According to r2SCAN+rVV10, the band of the Si-O stretch of OH bonded to Hf and Si (2 modes per cell) at the reacting site after the step O-H* + Hf(NMe2)4 → O-Hf(NMe2)3* + HNMe2 on OH/4H-SiC(0001) (1 ML, Si on-top sites) (cell covering 1.0 square nanometres) (remark: not checked against measurements; an idealized termination; the product may have lower forms) has a per-cell infrared absorption intensity for light polarized normal to the surface of 38 km/mol.
At the rev-vdW-DF2 level, the reaction Al(C2H5)2(MeCp)* → Al(C2H5)2* + (MeCp)* on Al-terminated D023-ZrAl3(110) (remark: a reactant or product has no intact minimum) shows a r(Al···C) of the scissile bond in the transition structure of 2.56 Å, a magnitude of the TS imaginary frequency with the slab atoms held fixed of 73 cm⁻¹, a net QTAIM charge on the adsorbate in the transition state of -0.71 e and a ZPE correction to the forward barrier of 0.00 eV.
At the ωB97X-D3(BJ) level, the reactant complex of the gas-phase abstraction Cu(P(CH3)3)Cp + H → Cu(P(CH2)(CH3)2)Cp + H2 (spin doublet) shows a r_C–H (bond cleaved in the reaction) of 1.10 Å, a Mayer bond order for the carbon–hydrogen bond that undergoes cleavage in the reaction of 0.94, a hydrogen–hydrogen distance for the bond formed by the reaction of 2.92 Å and a MBO(H–H) for the bond made in the reaction of 0.00.
At the LAK on r2SCAN geometries level, an O atom (bonded to 3 In and 1 Zn; 2.63 Å from the defect) at an O vacancy holding two H (charge 0; as two H on metals; the missing O was bonded to 2 In and 2 Zn; nearest metals Zn at 2.0 Å, In at 2.1 Å, Zn at 2.5 Å, In at 2.7 Å and In at 3.4 Å) in a-In-Zn-O (cation ratio In:Zn = 1:1) (remark: such values missed their lab check; a learned potential made the glass; the structure isn't a minimum in HSE06) shows a ¹⁷O NMR quadrupolar coupling parameter C_Q of -1.42 MHz.
According to hybrid DFT (HSE06), Si2N2O/Si(001) interface with a nearby nitrogen vacancy (z = 1.4 Å into a-Si2N2O (z = 0 at interface 1), bonding neighbors: 3 Si) (remark: one site in one model; a metastable level; includes a wider rearrangement of the stack; this method missed its lab check; includes rebonding) has a vertical charge transition level above the Si VBM (charge -1 → 0) of 0.07 eV, an E_relax after vertical transition (-1 → 0) of 0.77 eV and a configuration coordinate displacement ΔQ for the 0/-1 transition of 17.1 amu^½ Å.
According to HSE06 on r2SCAN geometries, a Zn atom (neighbours O at 1.95, 1.97 and 2.04 Å; H at 1.71 Å; nearest metal Zn at 2.89 Å; 1.71 Å from the defect) at an O vacancy holding one H (charge -1; as H on metal; the missing O was bonded to 2 In and 2 Zn; nearest metals Zn at 1.9 Å, In at 2.1 Å, In at 2.3 Å, Zn at 2.7 Å and Zn at 3.2 Å) in a-In-Zn-O (cation ratio In:Zn = 1:2) (remark: such values missed their lab check; a learned potential made the glass; it may ionize in a larger cell; metals trap two of the electrons, and in HSE06 such forms are almost never as stable as charge +1) has a ⁶⁷Zn C_Q of 23.8 MHz and a η (EFG) of 0.63.
According to DD-PBE0 on HSE06 geometries, a C–vacancy defect pair (CN–VN) in c-boron nitride (charge -1, spin 1/2, about Cs symmetry, nucleus: B with 2 N at 1.53 to 1.54 Å and 1 C at 1.56 Å, 2.53 Å from the atom with the most spin) has an isotropic ¹¹B hyperfine coupling constant of 72.5 MHz, a dipolar hyperfine coupling T of ¹¹B (A∥ = a_iso + 2T) of 8.03 MHz, an e²qQ/h for ¹¹B of 2.43 MHz and a net spin within the atom's Voronoi cell of 0.127 electrons.
At the r2SCAN+rVV10 level, Ti-doped polar orthorhombic Hf0.5Zr0.5O2 (Pca2₁) with Ti on 12.5% of cation sites (in-plane lattice fixed to the polar phase's (111) plane at +2% biaxial strain, most stable orientation of this phase, one Hf14Zr14Ti4O64 special quasirandom structure) shows an effective coordination number around Ti of 5.5, an average bond distance of Ti to its bonded neighbors of 1.980 Å, an effective coordination number around Hf of 6.5, an average bond distance of Hf to its bonded neighbors of 2.127 Å, an effective coordination number around Zr of 6.4 and an average bond distance of Zr to its bonded neighbors of 2.139 Å.
According to LAK on r2SCAN geometries, an O atom (bonded to 3 In at 2.04 to 2.07 Å) in a-In-Zn-O (cation ratio In:Zn = 5:1) (pristine, quenched model 3) (remark: such values missed their lab check; a learned potential made the glass) has a ¹⁷O NMR quadrupolar coupling parameter C_Q of 4.65 MHz.
At the r2SCAN + T-matrix and Boltzmann transport level, a N interstitial defect (N_{i}) in monoclinic gallium(III) oxide (neutral, 1 unpaired electron, 1e20 defects/cm³, axes b < c < a) (remark: this method missed its lab check; leaves out scattering by the defect's spin or reorientation) shows a κ_ph (∥ a, 300 K) of 13.0 W/m·K, a lattice contribution to the thermal conductivity along [010] at 300 K of 20.0 W/m·K and a lattice thermal conductivity perpendicular to the ab plane at 300 K of 16.7 W/m·K.
According to ωB97M-V/SMD//B3LYP-D4, the aqueous cleavage of the Ti-N bond of Ti(OOH)(OH)2-NHTi(OH)3 (a cluster model of titanium nitride in peroxide) by H3PO4 (extra explicit waters: 3, etchant: 1 M, path: new group binds to the metal first) (remark: this method missed its lab check; the change with temperature is unreliable; the metal has fewer neighbors than in many solids, so may react far more easily than its film; the metal may hold too few waters; ωB97M-V's barriers on metals are below measured ones; forms with a further bridge, which can be much lower, were left out) has a free energy of activation ΔG_act (80 °C, max. rise from reactants or any prior minimum) of 31.1 kJ/mol, a log10 k (Eyring, per bond, k in s⁻¹, 80 °C, 1 M etchant) of 8.3, a free energy of activation ΔG_act (160 °C, max. rise from reactants or any prior minimum) of 31.1 kJ/mol and a log10 k (Eyring, per bond, k in s⁻¹, 160 °C, 1 M etchant) of 9.2.
At the B3LYP-D4/C-PCM level, TS2 of aqueous HCl etching of the Sn-O bond in SnF3-OSi(OH)3, a cluster model of a Sn silicate (3 further explicit waters, etchant at 1 mol/L, its parts already together, a path on which the metal first binds the new group; at this point: H transfer) shows a distance between the central Sn and the leaving O of 2.113 Å and an imaginary-mode frequency ν_i (magnitude) of 373 cm⁻¹.
According to DD-PBE0 on HSE06 geometries, a F–N defect pair (FO–NO) in rock-salt magnesium oxide (charge +1, spin 1/2, about C2 symmetry, nucleus: Mg with 4 O at 2.02 to 2.10 Å, 1 N at 2.10 Å and 1 F at 2.25 Å, 2.1 Å from the atom with the most spin, mean of 2 alike) (remark: the isotropic part lacks core polarization) has an A_iso(²⁵Mg) of 3.02 MHz and a b(²⁵Mg) = (A∥ − a)/2 of -0.38 MHz.
According to transition-state theory on rev-vdW-DF2//r2SCAN+rVV10, the etch step *RuO2 + *Cl → RuO2Cl(g) (the Ru is an adatom, and takes Cl from the terrace) on Ru(10-10) with 1.1 Cl/nm² on the terrace (simulation cell with a 0.92 nm² cross-section parallel to the surface) (remark: not checked against measurements; its electronic state is in doubt; r2SCAN+rVV10's magnetism here may be an artefact; the products lie above the transition state) has a log10 of the rate coefficient for barrier crossing in s⁻¹ at 25 °C of 3.7, a log10 of the rate coefficient for barrier crossing in s⁻¹ at 250 °C of 7.6 and a log10 of the rate coefficient for barrier crossing in s⁻¹ at 600 °C of 9.6.
At the optB88-vdW//rev-vdW-DF2 level, the reaction AlH2(EtCp)* → AlH(EtCp)* + H* on Al/Ru-terminated RuAl(110) (remark: this method puts whole depositions too far uphill; an adsorbate's ring lies on the surface, and has nearly left its metal) shows a ΔE_rxn (species adsorbed separately) of 0.08 eV.
According to transition-state theory on PBEsol, a single Ag atom adsorbed on the Rh(111) surface at a biaxial tensile strain of 3% (remark: not checked against measurements; only a scale, as the barrier is under 3 kT) has a Γ_hop per path in the easiest direction at 250 °C of 1.4e+11 s⁻¹ and a Γ_hop per path in the easiest direction at 400 °C of 2.4e+11 s⁻¹.
According to ωB97M-V//r2SCAN+rVV10, the ligand transfer F* + B(NMe2)3 → NMe2* + BF(NMe2)2, which hands NMe2 to a top Li atom (originally bonded to 5 F) on LiF(100) facet (simulation cell with a 1.18 nm² cross-section parallel to the surface) (remark: r2SCAN+rVV10 missed its lab check on barriers; a lower path may exist; a surface atom is also pulled from its site; the saddle may be that of another motion) has an activation energy from the adsorbed state of 2.94 eV, an E_TS relative to the separated reactants of 2.40 eV and a backward barrier from the adsorbed product state of 0.10 eV.
According to LAK on r2SCAN geometries, an O atom (bonded to 3 Ga; 3.71 Å from the defect) at an O vacancy holding one H (charge -1; as H on metal; the missing O was bonded to 2 Ga and 1 Zn; nearest metals Ga at 1.3 Å, Ga at 1.7 Å, Zn at 2.1 Å, Ga at 3.0 Å and Ga at 3.5 Å) in amorphous oxide with a metal composition of In:Ga:Zn = 1:4:1 (remark: such values missed their lab check; a learned potential made the glass; metals trap two of the electrons, and in HSE06 such forms are almost never as stable as charge +1) has a ¹⁷O NMR quadrupolar coupling parameter C_Q of 4.96 MHz.
At the hybrid DFT (HSE06) level, Re at the Zr position (ReZr) in zircon-type ZrSiO4 (remark: spin-orbit coupling matters here, and is left out; less sure for a partly filled d or f shell; a charge may not be stable; the carriers may be the host's own; the host's gap may be too narrow) shows a (-2/-3) thermodynamic transition level above the valence band edge of 6.30 eV and a (-2/-3) thermodynamic transition level below the conduction band edge of 0.15 eV.
At the DFT (r2SCAN) level, an In atom (bonded to 5 O; to 6 O without the defect; 2.52 Å from the defect) at an O vacancy (charge +2; the missing O was bonded to 1 In and 2 Ga; nearest metals Ga at 1.9 Å, Ga at 2.3 Å, In at 2.5 Å, In at 3.0 Å and Ga at 3.2 Å) in amorphous In-Ga-Zn oxide (In:Ga:Zn = 2:3:1) (remark: not checked against measurements; a learned potential made the glass; without the cell's charged background, about 0.2 eV higher per unit of positive charge; with the core hole its sign may differ) shows an In 1s binding energy shift in the initial-state approximation, relative to the In mean in the pristine film of -0.09 eV and an initial-state chemical shift of the In 1s XPS binding energy from the same atom's defect-free value of 0.43 eV.
According to PBE0-D3(BJ)//ωB97X-D3(BJ), the product complex of the gas-phase protolysis Ni(EtCp)2 + CH3OH → Ni(CH3O)(EtCp) + EtCpH (triplet; EtCpH: 1-ethylcyclopentadiene) (remark: not checked against measurements) has a H − H(separated reactants) at 298 K of 51.2 kJ/mol.
At the r2SCAN on HSE06 geometries level, Hf on Al's site next to Zr on Al's site in wurtzite AlN (P63mc) (charge -1, spin 1/2, about Cs symmetry, nucleus: Al with 4 N at 1.83 to 1.90 Å, 3.22 Å from the atom with the most spin, mean of 2 alike) shows a quadrupole coupling constant C_Q(²⁷Al) of -3.38 MHz and a net spin within the atom's Voronoi cell of 0.005 electrons.
At the binary-encounter-Bethe (BEB) theory on G0W0 levels//ωB97X-D3(BJ) level, gaseous P(NMe2)2 (name: bis(dimethylamido)phosphorus) (remark: this method missed its lab check) shows a total electron ionization (EI) cross-section maximum of 21.4 Å².
At the hybrid DFT (HSE06) level, C at the O position (CO) in tetragonal rutile tin dioxide (net moment 0 μB in the +4 state and 1 μB in the +3 state, metastable atomic configuration in the +4 and +3 states) (remark: it has rearranged away from the named sites; one charge is never the lowest (negative U); the same atoms are lower as another defect; such values missed their lab check) shows a relaxation energy in charge state +4, from the equilibrium geometry of charge state +3 of 1.36 eV, a Huang–Rhys factor on the q = +4 potential energy surface, starting from the q = +3 structure of 40, an effective harmonic phonon energy of the q = +4 potential energy curve in the +4/+3 configuration coordinate diagram of 30 meV and an effective harmonic phonon energy of the q = +3 potential energy curve in the +4/+3 configuration coordinate diagram of 29 meV.